DFT results

According to RPBE, the (001) Sc2TiN3 surface (I4/mmm, No. 139) (remark: on (001), N next to Sc, H to N) has a final-state energy EFS for NH3 dissociation (adjacent fragments, RPBE) of 0.35 eV.
At the RPBE level, the (111) Li3Ca2 surface (Fdd2, No. 43) (remark: on the Li2Ca side of (111), next to Ca and Li) shows a final-state energy EFS for NH3 dissociation (adjacent fragments, RPBE) of -1.57 eV.